First-principles data

DFT-PBE predicts that wurtzite ZnS (input structure: wurtzite (B4)) (remark: doubtful: it includes the strain energy of another functional's geometry) has an energy per atom referenced to form 1 in space group P63mc of 2.41 meV atom⁻¹.
DFT-PBEsol predicts that moissanite-6H (SiC) (initial space group P63mc, form 2) has an energy per atom referenced to form 1 in space group P63mc of -0.32 meV atom⁻¹.